Computed values

r2SCAN with semicore states run on InGaZnO4 quenched into the amorphous state at 3 K ps⁻¹, In atom (bonded to 7 O at 2.14 to 2.43 Å), defect-free, melt-quenched sample 2 (remark: such values missed their lab check, which had only other elements; a learned potential made the glass; the sign means little, as η is near 1) finished: quadrupole coupling C_Q of ¹¹⁵In = -159 MHz